strained cells' stresses (r2SCAN) gives rhombohedral Th3PN3 (R-3) a longitudinal modulus used as AMSET input of 177 GPa.